DFT results

At the r2SCAN+rVV10 level, the band of the O-C stretch of CH3 bonded to O (mixed with the skeletal bend at Si bonded to C and three O; 2 modes per cell) at the reacting site after the step O-H* + Si(nPr)(OMe)3 → O-Si(nPr)(OMe)2* + MeOH on hydroxylated α-cristobalite SiO2(101) (single silanols, 4.9 OH/nm²) (cell covering 1.6 square nanometres) (remark: the product may have lower forms) shows a bond length averaged over the stretching bonds of 1.433 Å, an interatomic force constant along the bond axis, from the Cartesian Hessian of 20.0 eV/Å² and a proportion of the band due to the named motion of 50 %.